## amorphous InGaZnO4, O atom (bonded to 1 Ga and 2 Zn; 2.98 Å from the defect) at interstitial H (charge -1; as a hydroxyl; nearest metals Zn at 2.3 Å, Zn at 2.5 Å, Ga at 2.6 Å, Zn at 2.6 Å and Ga at 2.7 Å)
LAK on r2SCAN geometries results
remark: such values missed their lab check; a learned potential made the glass; metals trap two of the electrons, and in HSE06 such forms are almost never as stable as charge +1
oxygen-17 quadrupolar coupling C_Q: 2.90 MHz